First-principles data

Task: estimate the r²SCAN result for Tl4Pb3P4S15 in P1.
Answer: net magnetization 0.00 Bohr magnetons per atom

Q: What does r²SCAN give for Fe6PtGa in Fm-3m?
A: The net magnetization is 2.13 Bohr magnetons per atom.

Q: What does r²SCAN give for ScCd3 in Pm-3m?
A: The net magnetization is 0.00 Bohr magnetons per atom.

Task: estimate the r²SCAN result for LaO(OH) in P21/m.
Answer: net magnetization 0.00 Bohr magnetons per atom